DFT (PBE) gives the (111) surface of L12 Ag3Au (space group Pm-3m) (7.2 Å film) an average nearest-neighbor distance ⟨d$_{NN}$⟩ of 2.921 Å, a film thickness measured between the outermost atomic centers of 4.791 Å and a min. internuclear distance of 2.913 Å.

LAK gives Ag substituting for Cu in L10 AuCu (space group P4/mmm) (25% Ag) a density of states N(E) averaged over approximately E$_{F}$ ± 0.4 eV of 0.286 states/eV per atom.

DFT (PBE) predicts that an orthorhombic Sc$_{3}$In$_{2}$N$_{5}$(010) slab (space group Immm, No. 71) (9.1 Å thick) has a valence band maximum below the vacuum level of 4.10 eV.

vdW-DF-cx gives the neutral Na vacancy (site 2 of 4) in monoclinic Na$_{4}$SiGeO$_{6}$ (space group Cm, No. 8) (24-atom simulation cell) a net μ$_{spin}$ per cell of 1 μ_B and a maximum local spin moment of 0.269 μ_B.

rev-vdW-DF2 predicts that a Sb-for-S substitution (site 5 of 7) in trigonal W$_{3}$NbS$_{7}$Se (space group P3m1, No. 156) (with 4.76% antimony) has a density of states N(E) averaged over approximately E$_{F}$ ± 0.4 eV of 0.352 states/eV per atom.

DFT (PBE) gives a neutral Mo vacancy (site 1 of 3) in WMo3Se2Te6 (space group P3m1) (36-atom cell) a net μ$_{spin}$ per cell of 0.000 μ_B and a maximum local spin moment of 0.000 μ_B.

PBE+D3(BJ) gives a Se-for-N substitution (site 5 of 6) in trigonal InGa$_{3}$Al$_{2}$N$_{6}$ (space group P3m1, No. 156) (1-in-18 replacement) a calculated max. energy gap near E$_{F}$ of 0.332 eV and a calculated E$_{LUMO}$ − E$_{HOMO}$ of 0.000 eV.

DFT (PBE) predicts that a trigonal AuCuSb$_{2}$(10$\bar{1}$0) slab (space group P$\bar{3}$m1, No. 164) (7.4 Å thick) has a density of states N(E) averaged over approximately E$_{F}$ ± 0.2 eV of 0.276 states/eV per atom.